Calculated properties

compound  space group  functional  DOS within ~0.2 eV of E_F [states/eV per atom]
Nb₃W₂Al  P4/mmm, No. 123  LDA  0.601